At the r2SCAN+rVV10 level, the reaction O-H* + MgCp2 → O-Mg(C5H5)* + CpH (first ligand exchange) on OH-terminated anatase TiO2(001) with 4.7 terminal OH groups per nm² (1.28 nm² slab cell) (remark: a structure isn't fully relaxed) shows a ZPE correction to the adsorption energy of the unreacted adsorbed state of -0.05 eV.